DFT results

clean Ru(0001), RuO4 adsorbed on a full inhibitor layer of 1,2,4-triazole (bound by triazole → C2H3N3*; 3.8 per nm²), surface cell area 1.57 nm²
functional: r2SCAN+rVV10
shortest adsorbate–surface O–Ru distance (O of the adsorbate, Ru of the surface): 2.14 angstrom
elevation of the precursor's Ru above the highest non-hydrogen atom of the undisturbed layer: 0.8 angstrom
Bader net charge of the adsorbate: -1.37 e

Ge, phosphorus at a substitutional site adjacent to a lattice vacancy (P(Ge)–V(Ge)), at the measured lattice, charge -1, atom: Ge with 3 Ge at 2.50 to 2.51 Å, 2.0 Å from the defect
functional: HSE06 ΔSCF on r2SCAN geometries
remark: such values missed their lab check; the ground state's spin is unsure; one k-point can split like atoms by about 0.3 eV
Ge 2p core-electron binding energy shift (ΔCEBE) relative to the pristine lattice: -0.94 eV

tetragonal YBi2Cu2O4Se2 (I4/mmm, #139), structure optimized with r2SCAN
functional: PBEsol + Boltzmann transport with a constant mean free path
remark: the same calculation in r2SCAN missed its lab check; so anisotropic that a polycrystal's value can lie far from the mean
normal Hall coefficient at 295 K (low field along a, negative for n-type conduction): -16.8 ×10⁻¹⁰ m³/C
normal Hall coefficient at 295 K in a weak magnetic field parallel to c (negative for n-type conduction): 7.86 ×10⁻¹⁰ m³/C
direction-averaged initial slope dρ_H/dB of the ordinary Hall resistivity at 295 K (negative if electron-like): -8.58 ×10⁻¹⁰ m³/C

gaseous RuF3Cl, name: chlorotrifluororuthenium
functional: PBE0-D3(BJ)//ωB97X-D3(BJ)
remark: a ground state's spin is unsure
singlet–quintet electronic energy gap, E(singlet) − E(quintet): 0.43 eV
relative electronic energy of the triplet (quintet = 0): 0.36 eV

gas-phase dissociative ionization e⁻ + ZrCp2 → ZrCp⁺ + Cp + 2 e⁻
functional: r2SCAN-D4//ωB97X-D3(BJ)
remark: not checked against measurements
thermochemical onset at 0 K: 10.11 eV

α-cristobalite SiO2(101) with single silanols (one OH per surface Si) at 4.9 per nm², reaction O-AlEt2* + NH3 → O-AlEt(NH2)* + C2H6 (co-reactant's ligand exchange; following O-H* + AlEt3 → O-AlEt2* + C2H6; the grafted Al is bonded to one O and one OH of the surface), 1.63 nm² supercell
functional: ωB97M-V//r2SCAN+rVV10 with a CCSD(T) cluster correction
remark: r2SCAN+rVV10 missed its lab check on barriers
activation energy from the adsorbed state: 0.98 eV
transition state energy with respect to the isolated reactants: -0.03 eV
Ea,rev (from adsorbed products): 0.75 eV

the reaction WF* + H* → W* + HF* on Si-terminated tetragonal WSi2(112)
functional: r2SCAN+rVV10//rev-vdW-DF2
remark: this method puts whole depositions too far uphill
ΔE of reaction with adsorbates at infinite separation: 2.82 eV

Pca2₁ HfO2 with an uncompensated oxygen-vacancy concentration of 1.56% of the O sublattice, relaxed lattice, Hf32O63 simulation cell
functional: r²SCAN
remark: not checked against measurements
mean static dielectric constant at fixed strain: 21.7
average ion-clamped dielectric constant ε∞: 4.87
static dielectric constant for E ∥ a (long axis), clamped cell: 19.3
strain-clamped static dielectric constant εbb: 23.7
static relative permittivity εr along the polar c-axis at constant strain: 22.0

substitutional rhodium on an nickel site in a-Ni60Nb40, site-averaged
functional: RPBE on r2SCAN geometries
remark: not checked against measurements; a learned potential made the glass; only 2 sites gave a value
site-substitution energy against elemental bulk Rh and Ni: -0.24 eV

silver subfluoride (Ag2F) (P-3m1), r2SCAN structure
functional: LAK
Sharvin conductance per unit area through the (0001) plane: 0.145 ×10¹⁵ S/m²
Sharvin conductance per unit area through the (10-10) plane: 0.385 ×10¹⁵ S/m²
Sharvin conductance per unit area through the (11-20) plane: 0.393 ×10¹⁵ S/m²
Sharvin conductance per unit area through the (10-11) plane: 0.359 ×10¹⁵ S/m²

a free-standing (011) film of 8 cation layers cut from polar orthorhombic (Pca21) HfO2, polar axis c, at +3% biaxial strain, bare, faces named by its polarization as cut
functional: r2SCAN+rVV10
remark: not checked against measurements; the film left that phase as it relaxed, and what it became depends on the search
cation layer 7 effective coordination number (layers numbered from the +P face): 6.2
cation layer 8 effective coordination number (layers numbered from the +P face): 5.4

orthorhombic Ca-Ir-In compound CaIrIn4 (Pmma, #51), r2SCAN-relaxed structure, b < c < a
functional: r2SCAN + Boltzmann transport with a constant mean free path
remark: this method missed its lab check
normal Hall coefficient at 295 K (low field along a, negative for n-type conduction): 8.01 ×10⁻¹⁰ m³/C
ordinary low-field Hall coefficient RH for B ∥ b at 295 K (negative for electrons): 2.14 ×10⁻¹⁰ m³/C
normal Hall coefficient at 295 K in a weak magnetic field parallel to c (negative for n-type conduction): 9.83 ×10⁻¹⁰ m³/C
direction-averaged initial slope dρ_H/dB of the ordinary Hall resistivity at 295 K (negative if electron-like): 6.66 ×10⁻¹⁰ m³/C

Si-N bond breaking by H2O (aqueous, Si3N4 cluster model Si(NH2)3-NH2), competing associative path, not the lowest found, 3 extra explicit waters, pure water
functional: r2SCAN-D4/SMD//B3LYP-D4
remark: this method missed its lab check; ωB97M-V's Si-N barriers are far below those from measured etch rates
ΔG‡(25 °C, largest rise from reactants or any earlier minimum): 64.3 kJ/mol

Ca/Hf co-substituted wurtzite GaN with cation-site fractions of 8.33% Ca and 8.33% Hf, (0001) layer biaxially strained by 0%, one Ga40Ca4Hf4N48 quasirandom cell, no configurational averaging
functional: GGA-PBEsol
remark: the same calculation in r2SCAN+rVV10 missed its lab check
ordinary component of the high-frequency dielectric tensor, E ⊥ c: 6.15
electronic dielectric constant along [0001]: 6.37

amorphous InGaZnO4 (cooled at 3 K/ps), H atom (neighbours Zn at 1.60 Å (which has 3 O), Ga at 1.97 Å (4 O), Zn at 2.24 Å (4 O); nearest O at 2.25 and 2.48 Å) at interstitial H (charge -1; as H on metal; nearest metals Zn at 1.6 Å, Ga at 2.0 Å, Zn at 2.2 Å, Zn at 2.8 Å and Ga at 2.9 Å)
functional: LAK on r2SCAN geometries
remark: such values missed their lab check, which had only other elements; a learned potential made the glass; usually not the lowest form at this charge
C_Q(²H): 0.074 MHz
EFG asymmetry parameter η: 0.17

near-interface Ge dangling-bond defect backed by one Ge and two Si at SiO2 on relaxed Si0.5Ge0.5(001), 0.9 Å into the Si0.5Ge0.5 from interface 1, total charge 0, reaction: Ge• + H2O → Ge-OH + H
functional: r²SCAN
remark: one path at one site in one model; the released atom ends up bonded, not free; not checked against measurements
forward reaction barrier: 0.94 eV

a-Al2O3 (7.2 OH/nm²), MoCl5 adsorbed on a full inhibitor layer of 1-octanethiol (bound by OctSH + OH* → C8H17S* + H2O; 4.5 per nm²), less one molecule per cell,, surface cell area 1.11 nm²
functional: rev-vdW-DF2//r2SCAN+rVV10
remark: not checked against measurements; includes a rearrangement of the surface; one patch of a glass that a learned potential made; the slab has a lower form
molecular adsorption energy, E(surface + molecule) − E(surface) − E(molecule): -1.12 eV

amorphous indium gallium zinc oxide with an atomic ratio of In:Ga:Zn = 2:1:1, O atom (neighbours Ga at 1.87 Å (which has 4 O), Zn at 1.96 Å (4 O), In at 2.21 Å (6 O), In at 2.59 Å (6 O)), quenched structure 7, no defects
functional: HSE06 ΔSCF on r2SCAN geometries
remark: not checked against measurements; a learned potential made the glass
O 1s binding energy relative to the average for oxygen in the defect-free film: 0.17 eV

aqueous [Fe(C6H4O2)(H2O)4]⁺, octahedral, sextet, ligand bound by 2 phenolic O; ligand, in any protonation state: catecholate
functional: ωB97M-V/SMD//B3LYP-D4 with 12 explicit outer waters
remark: a ligand is largely a radical, so the oxidation state is only formal
net IAO charge on the outer-sphere waters: 0.28 e

(Ca, Ta) co-doped rutile TiO2 with 1 Ca and 2 Ta on Ti sites in 16 formula units, most stable configuration found, cell and ions fully relaxed, P1 symmetry, ideal rutile axes (a ≤ b)
functional: PBEsol on r2SCAN+rVV10 geometries
remark: this method missed its lab check; the rutile cell can't hold a distortion that may lower it
clamped-ion permittivity ε∞,a: 6.77
relative permittivity at optical frequencies for E ∥ b: 6.75
clamped-ion dielectric constant in the c direction: 7.87

O2 on MeCp-covered Ir(111) (MeCp coverage 1.2 nm⁻²), supercell area of 1.61 nm²
functional: RPBE//rev-vdW-DF2
remark: the same calculation in rev-vdW-DF2 missed its lab check on clean surfaces
adsorption energy, with more negative values meaning stronger binding: -0.93 eV

SrTiO3 (perovskite), single-domain I4cm film, (001) orientation, biaxial strain of -1%, a ≤ b in pseudocubic notation, fixed cell at 0 K
functional: LDA
remark: the same calculation in r2SCAN+rVV10 missed its lab check; functionals disagree on how polar it is; seems to include a switch that may be irreversible; the cell is polar, so this may be a frozen ferroelectric's response; r2SCAN+rVV10 missed a lab check of how strain shifts anatase's soft mode; omits the quantum motion that keeps real SrTiO3 non-polar
out-of-plane ΔP at 1 MV/cm (softer polarity): 26.08 μC cm⁻²
out-of-plane Wst at 1 MV/cm (softer field polarity): 4.76 J/cm³

a-InGaO (In:Ga = 3:1), In atom (bonded to 5 O; to 6 O without the defect; 2.97 Å from the defect) at an O vacancy holding two H (charge +2; as one H on metal and a hydroxyl; the missing O was bonded to 3 In; nearest metals In at 1.8 Å, In at 2.2 Å, In at 2.3 Å, In at 3.7 Å and In at 3.7 Å)
functional: LAK on r2SCAN geometries
remark: such values missed their lab check, which had only other elements; a learned potential made the glass
¹¹⁵In quadrupolar coupling constant C_Q: 231 MHz

anatase TiO2 with 2 Y for Ti and 1 W for Ti in 8 formula units, lowest arrangement found, stress-free, space group P1, the ideal anatase cell's axes a ≤ b
functional: PBEsol on r2SCAN+rVV10 geometries
remark: not checked against measurements; the anatase cell is partly reconstructed
average Born effective charge of Ti along the a axis: 6.02 e
⟨Z*bb⟩ of Ti: 5.93 e
average c-axis Born charge of titanium: 4.62 e
average Born effective charge of Y along the a axis: 4.28 e
⟨Z*bb⟩ of Y: 4.59 e
average c-axis Born charge of yttrium: 4.55 e